| crystal | space group | case | method | result |
|---|---|---|---|---|
| Al<sub>2</sub>NTa<sub>3</sub> | P4<sub>1</sub>32, #213 | - | r²SCAN+rVV10 | ρ<sub>calc</sub> 11.88 g/cm^3; energy above the convex hull of competing phases -6 meV atom⁻¹; cohesive energy 6.96 eV per atom; DOS(E<sub>F</sub>) 0.26 per eV per atom |
| O<sub>6</sub>Sr<sub>3</sub>Te | P2<sub>1</sub>/c, #14 | - | r²SCAN+rVV10 | ρ<sub>calc</sub> 5.48 g/cm^3; energy above the convex hull of competing phases 11 meV atom⁻¹; cohesive energy 5.17 eV per atom |
| V4GaC2 | Cmcm | - | r²SCAN | ρ<sub>calc</sub> 6.31 g/cm^3; energy above the convex hull of competing phases 51 meV atom⁻¹; cohesive energy 5.78 eV per atom; DOS(E<sub>F</sub>) 0.55 per eV per atom |
| Ba4Sb4Te11 | Pnnm | - | r²SCAN+rVV10 | ρ<sub>calc</sub> 5.81 g/cm^3; energy above the convex hull of competing phases 11 meV atom⁻¹; cohesive energy 3.47 eV per atom |
| perovskite CaHfO<sub>3</sub> | - | no spin | r²SCAN | ρ<sub>calc</sub> 6.97 g/cm^3; cohesive energy 7.05 eV per atom |
| BiCu<sub>2</sub>La<sub>3</sub>O<sub>8</sub> | P4mm, #99 | - | r²SCAN | ρ<sub>calc</sub> 7.35 g/cm^3; energy above the convex hull of competing phases 39 meV atom⁻¹; cohesive energy 5.60 eV per atom; DOS(E<sub>F</sub>) 0.05 per eV per atom |
| Hf<sub>2</sub>Ni<sub>2</sub>Sn | P4<sub>2</sub>/mnm, #136 | - | r²SCAN | ρ<sub>calc</sub> 11.86 g/cm^3; cohesive energy 5.64 eV per atom; DOS(E<sub>F</sub>) 0.43 per eV per atom |
| K4Hf5O12 | P-3m1 | - | r²SCAN | ρ<sub>calc</sub> 6.85 g/cm^3; energy above the convex hull of competing phases -21 meV atom⁻¹; cohesive energy 6.54 eV per atom |
| SSiTe | P2<sub>1</sub>/c, #14 | - | r²SCAN+D4 | ρ<sub>calc</sub> 3.52 g/cm^3; energy above the convex hull of competing phases 26 meV atom⁻¹ |
| Bi<sub>15</sub>O<sub>24</sub>Y | Pm, #6 | - | r²SCAN+rVV10 | ρ<sub>calc</sub> 9.08 g/cm^3; energy above the convex hull of competing phases 37 meV atom⁻¹; cohesive energy 4.25 eV per atom |
| LaLiO<sub>8</sub>W<sub>2</sub> | P-1, #2 | - | r²SCAN | ρ<sub>calc</sub> 6.64 g/cm^3; energy above the convex hull of competing phases -8 meV atom⁻¹; cohesive energy 6.43 eV per atom |
| BiLaSn | P4/nmm, #129 | - | r²SCAN+rVV10 | ρ<sub>calc</sub> 8.24 g/cm^3; energy above the convex hull of competing phases 126 meV atom⁻¹; cohesive energy 4.16 eV per atom; DOS(E<sub>F</sub>) 0.57 per eV per atom |